Task: estimate the r²SCAN with HSE06 band edges result for the interface between crystalline Mo₃Ta and a-ZrO₂, with 4.5 interfacial O atoms per nm² (remark: a learned potential made the glass; doubtful).
Answer: hole barrier 3.924 eV